Computed values

Task: estimate the DFT-PBE result for O4 Ti1 W1 (Cmmm) (uniaxially strained by +2.4% along [100]).
Answer: cell parameter a 6.846 Å, b-axis length 6.938 Å, unit-cell edge length c 2.844 Å, crystal density 7.270 g/cm^3, average nearest-neighbour interatomic distance 2.009 Å and d_min(O–first shell) 2.000 Å

Task: estimate the PET-OMat-S (machine-learned potential) result for Ba2 O6 Sn1 Ti1 (Fm-3m).
Answer: lowest zone-center optical phonon frequency (negative if imaginary) 117.8 cm-1